Zr2AgAl (I4/mmm) was studied in r²SCAN, where its permittivity at 633 nm (ε1) equals 0.61 and its permittivity at 633 nm (ε2) equals 13.